IrRhNi2Al4 [P4/mmm] was studied in DFT-HSE06, where its DOS within ~0.4 eV of E_F equals 0.306 states/eV per atom. Within r2SCAN-L, Te6Ti2Zr [P-31m] is found to have a DOS within ~0.4 eV of E_F of 0.464 states/eV per atom.